Within RPBE//rev-vdW-DF2, Mo(N(CH3)2)2 adsorbed on Si-terminated tetragonal MoSi2(112) precovered with 14.5 Si per nm² (supercell area of 1.65 nm²) (remark: the same calculation in rev-vdW-DF2 missed its lab check on clean surfaces; the surface itself rearranges; the search may have missed a lower arrangement of the layer; the clean surface's cell may differ in width) is found to have a weakening of adsorption relative to the clean surface (positive if weaker) of 1.52 eV.

Within r2SCAN + T-matrix and Boltzmann transport, carbon incorporated on the gallium sublattice in α-gallium oxide (R-3c, no. 167) (q = +1, C relaxed off-site, no electron–phonon scattering, defect density 1e20 cm⁻³) (remark: this method missed its lab check on dopants that give free carriers; the defect's scattering is probably a little low) is found to have an average phonon-defect scattering rate at 1.5 THz of 5.3 ns⁻¹, an average phonon-defect scattering rate at 2 THz of 17 ns⁻¹, an average phonon-defect scattering rate at 3 THz of 84 ns⁻¹, an average phonon-defect scattering rate at 4 THz of 140 ns⁻¹, an average phonon-defect scattering rate at 6 THz of 140 ns⁻¹ and an average phonon-defect scattering rate at 8 THz of 180 ns⁻¹.

Y/Ta co-substituted Hf0.5Zr0.5O2 (monoclinic, P21/c) with cation fractions of 6.25% and 6.25%, respectively (in-plane lattice fixed to the polar phase's (001) plane at 0% biaxial strain, most stable orientation of this phase, one Hf14Zr14Y2Ta2O64 special quasirandom structure) was studied in LDA (remark: not checked against measurements), where its shortest axis of the pseudocubic unit cell equals 5.007 Å, its second-longest pseudocubic lattice parameter equals 5.202 Å and its largest of the three pseudocubic cell lengths equals 5.225 Å.

Within r2SCAN+rVV10, a C atom (in CH3Ga; bonded to 3 H and Ga) of reacted GaMe3 (split into CH3Ga (on Ni and Si) and 2 × CH3 (on Si)) on bare NiSi(010), in the setting Pnma, whose b is the shortest axis (coverage 0.89 per nm²) (remark: the thin slab distorts; the surface is metastable, as it has a lower form; other products may be lower) is found to have a C–H bond length of 1.09 Å, a C–Ga bond length of 1.97 Å and a height above the topmost non-hydrogen atom of the adsorbate-free surface of 3.5 Å.